First-principles data

CuTe2I [P21/c] by r2SCAN+rVV10 → B/G ratio 1.79, vl 2.48 km/s, transverse sound velocity 1.40 km/s, Debye sound velocity vD 1.56 km/s, Debye temperature 147 K, minimum lattice thermal conductivity κ_min 0.30 W/mK
Pd4CuAu4 [I4/mmm] by r²SCAN (remark: metallic, and in good metals electrons carry most of the heat) → B/G ratio 4.38, vl 3.84 km/s, transverse sound velocity 1.61 km/s, Debye sound velocity vD 1.82 km/s, Debye temperature 216 K, minimum lattice thermal conductivity κ_min 0.63 W/mK